DFT results

| compound | space group | case | functional | remark | A_iso(¹⁷⁷Hf) [MHz] | b(¹⁷⁷Hf) in A∥ = a + 2b [MHz] |
|---|---|---|---|---|---|---|
| monoclinic HfO2 | P21/c | interstitial W, charge -3, spin 1/2, about C1 symmetry, nucleus: Hf with 7 O at 2.06 to 2.35 Å and 1 W at 2.73 Å, 2.73 Å from the atom with the most spin | DD-PBE0 on HSE06 geometries | hardly checked against measurements for such a metal; this charge is never the stable one; the isotropic part lacks core polarization | 24.3 | 2.10 |